DFT results

| compound | symmetry | case | method | remark | substitution energy [eV] |
|---|---|---|---|---|---|
| NiIn6 | P4/mmm | Al substituting for In (site 3 of 3), on 1 of 24 sublattice sites | PET-OMAD-S (machine-learned potential) | doubtful: the cells may differ in a second way, such as a distortion that only some of them made, so their differences needn't come from the stated change | 0.06 |
| Fe3Ni | I4/mmm | Au substituting for Fe (site 1 of 2), on 1 of 27 sublattice sites | PBEsol | - | 0.21 |
| Cd7Se6Te | R3m | Ag substituting for Cd (site 5 of 7), on 1 of 21 sublattice sites | r2SCAN | - | 1.95 |
| kyanite (Al2SiO5) | P-1 | Cu substituting for Si (site 2 of 2), 1 in 8 | MACE-MPA-0 (machine-learned potential) | doubtful: the cell isn't fully relaxed | 9.19 |
| Ba2InSbSe5 | P21 | S substituting for Se (next to 1 In and 2 Sb), on 1 of 20 sublattice sites | HSE06 | doubtful: it includes the strain energy of another functional's geometry | -0.19 |
| Cs2TaBr2I4 | C2/m | K substituting for Cs, on 1 of 8 sublattice sites | r2SCAN+D3(BJ) | - | 0.46 |
| Mo4AlGeC2 | P-6m2 | Pb substituting for Ge, 1 in 4 | r2SCAN | - | 1.53 |
| Y3SnTe2 | C2/c | I substituting for Te (site 2 of 2), on 1 of 12 sublattice sites | LDA | doubtful: it includes the strain energy of another functional's geometry | 0.65 |
| RuSeTe | P21/c | P substituting for Te, on 1 of 8 sublattice sites | MACE-MPA-0 (machine-learned potential) | - | 0.17 |
| BaPd4B | Pnma | Au substituting for Pd (11-fold site), on 1 of 16 sublattice sites | PET-OMat-S (machine-learned potential) | - | 0.06 |
| Sn5Ge5Si2 | Pm | Al substituting for Ge (next to 2 Ge and 2 Sn), on 1 of 10 sublattice sites | mBEEF | doubtful: it includes the strain energy of another functional's geometry | 0.09 |
| SrRh6Ge3Si | P-6m2 | Sb substituting for Si, on 1 of 6 sublattice sites | PBEsol | - | 1.68 |
| HfCo2Al5 | I4/mmm | Pt substituting for Co, 1 in 8 | r2SCAN | - | -1.05 |
| 3R-YCuO2 | - | In substituting for Cu, on 1 of 13 sublattice sites | r2SCAN+rVV10 | - | 0.44 |
| NaY2AgSe4 | P2/m | Cd substituting for Ag, on 1 of 4 sublattice sites | LDA | doubtful: it includes the strain energy of another functional's geometry | 0.07 |
| LaB2C | R-3m | Ta substituting for La (3-fold site), on 1 of 6 sublattice sites | r2SCAN | - | 2.18 |